* gaseous Zr(OH)2⁻, doublet, anion of: dihydroxozirconium: ωB97X-D3(BJ) zero-point energy 0.651 eV, highest vibrational frequency in the harmonic approximation 4046 cm⁻¹
* gaseous HfMeF3⁺, doublet, cation of: trifluoro(methyl)hafnium: ωB97X-D3(BJ) zero-point energy 1.049 eV, lowest harmonic vibrational wavenumber 64 cm⁻¹, highest vibrational frequency in the harmonic approximation 3211 cm⁻¹
* gaseous SnH3(OH)⁻, doublet, anion of: trihydrido(hydroxo)tin: ωB97X-D3(BJ) (remark: the ion is at best metastable) zero-point energy 0.800 eV, lowest harmonic vibrational wavenumber 117 cm⁻¹, highest vibrational frequency in the harmonic approximation 3858 cm⁻¹
* gaseous Te(NMe2), name: (dimethylamido)tellurium: ωB97X-D3(BJ) zero-point energy 2.233 eV
* gaseous PCl2(SMe)⁻, doublet, anion of: dichloro(methanethiolato)phosphine: ωB97X-D3(BJ) zero-point energy 1.135 eV, lowest harmonic vibrational wavenumber 22 cm⁻¹, highest vibrational frequency in the harmonic approximation 3189 cm⁻¹
* gaseous ZrCl3(OPh), name: trichloro(phenoxo)zirconium: ωB97X-D3(BJ) zero-point energy 2.703 eV
* gaseous HfF2(OH)2⁻, doublet, anion of: difluorodihydroxohafnium: ωB97X-D3(BJ) (remark: the ion is at best metastable) zero-point energy 0.778 eV, lowest harmonic vibrational wavenumber 79 cm⁻¹, highest vibrational frequency in the harmonic approximation 3921 cm⁻¹
* gaseous GaH2Ph⁻, doublet, anion of: dihydrido(phenyl)gallium: ωB97X-D3(BJ) zero-point energy 2.775 eV
* gaseous GaMe(NiPr2)⁺, singlet, cation of: (diisopropylamido)(methyl)gallium: ωB97X-D3(BJ) zero-point energy 6.320 eV
* gaseous SnEtCl3⁻, doublet, anion of: trichloro(ethyl)tin: ωB97X-D3(BJ) zero-point energy 1.842 eV
* gaseous YI2⁻, singlet, anion of: yttrium diiodide: ωB97X-D3(BJ) zero-point energy 0.026 eV
* gaseous Hf(EtCp)⁺, singlet, cation of: (ethylcyclopentadienyl)hafnium: ωB97X-D3(BJ) (remark: a ground state's spin is unsure) zero-point energy 3.849 eV
* gaseous CaMe, name: methylcalcium: ωB97X-D3(BJ) zero-point energy 0.889 eV, lowest harmonic vibrational wavenumber 365 cm⁻¹, highest vibrational frequency in the harmonic approximation 3055 cm⁻¹
* gaseous SiMe2(OH)⁺, singlet, cation of: hydroxodimethylsilicon: ωB97X-D3(BJ) zero-point energy 2.397 eV
* gaseous RuCl2(CO)4⁻, doublet, in loosely held pieces, anion of: tetracarbonyldichlororuthenium: ωB97X-D3(BJ) zero-point energy 0.889 eV
* gaseous Si(OH)(OMe)3⁺, doublet, cation of: hydroxytrimethoxysilane: ωB97X-D3(BJ) zero-point energy 3.828 eV
* gaseous WHF4, name: tetrafluorohydridotungsten: ωB97X-D3(BJ) zero-point energy 0.443 eV, lowest harmonic vibrational wavenumber 133 cm⁻¹, highest vibrational frequency in the harmonic approximation 2164 cm⁻¹
* gaseous Ru(allyl)2(cod), name: bis(allyl)(1,5-cyclooctadiene)ruthenium: ωB97X-D3(BJ) zero-point energy 9.036 eV
* gaseous Al(OMe)3⁺, doublet, rearranged, cation of: trimethoxoaluminium: ωB97X-D3(BJ) zero-point energy 3.429 eV
* gaseous IrMe⁻, doublet, anion of: methyliridium: ωB97X-D3(BJ) zero-point energy 0.912 eV, lowest harmonic vibrational wavenumber 461 cm⁻¹, highest vibrational frequency in the harmonic approximation 2977 cm⁻¹
* gaseous SnO, name: tin monoxide: ωB97X-D3(BJ) zero-point energy 0.056 eV, harmonic wave number ν̃_harm 902 cm⁻¹
* gaseous Mg(EtCp)2⁻, doublet, anion of: bis(ethylcyclopentadienyl)magnesium: ωB97X-D3(BJ) (remark: the ion is at best metastable) zero-point energy 7.568 eV
* gaseous InHEt2, name: diethylhydridoindium: ωB97X-D3(BJ) zero-point energy 3.675 eV
* gaseous SnMe2(SiH3), name: dimethyl(silyl)tin: ωB97X-D3(BJ) zero-point energy 2.632 eV